DFT results

formula & symmetry & method & result \\
\hline
carbonyl azide & Pnma & r2SCAN+rVV10 & mean electron effective mass 4.40 electron masses \\
Mn5Ga6 & C2/m & r²SCAN & bulk modulus 82 GPa \\
NbS2Br2 & P-1 & r²SCAN & r2SCAN gap without the coupling 1.70 eV \\
CuMgVO4 & Cmcm & r2SCAN shifted to the HSE06 gap & refractive index at long wavelengths 2.28; electronic permittivity 5.18; refractive index at 589 nm 2.46; birefringence at long wavelengths 0.518; birefringence at 589 nm 0.745; Abbe number 6.4 \\
FePd4Ag & Pmmm & r²SCAN & bulk modulus 164 GPa \\
CaZn2TeO6 & R3 & r²SCAN & elastic constant (C15) 19.3 GPa \\
Sr2CuF8 & C2/m & r²SCAN & net magnetic moment 0.1 μB per atom \\
Ba2ErSbO6 & Fm-3m & r²SCAN & electrons per atom (filled shells, Sb 5p) 1.1; band centre from the valence band top (filled shells, Sb 5p) -4.06 eV; electrons per atom (filled shells, O 2p) 5.1; band centre from the valence band top (filled shells, O 2p) -1.68 eV \\